DFT results

ScInN2 [P4/mmm] was studied in PBE, where its Voigt–Reuss–Hill shear modulus equals 111.5 GPa, its Young's modulus (Voigt–Reuss–Hill average) equals 276.5 GPa, its elastic modulus C11 equals 354.2 GPa, its elastic modulus C12 equals 66.87 GPa and its elastic modulus C13 equals 120.1 GPa.